With DFT-r2SCAN, we obtain for a hydroxyl's H at interstitial H (charge +1) in amorphous-phase InGaZnO4 (remark: such values missed their lab check, which had only other elements; a learned potential made the glass; some sites aren't minima in HSE06; some sites include a lasting rearrangement of the glass) an unsigned quadrupolar coupling C_Q of the ²H nucleus, average of the 11 sites where its oxygen atom has bonds to 1 In and 2 Zn of 0.237 MHz.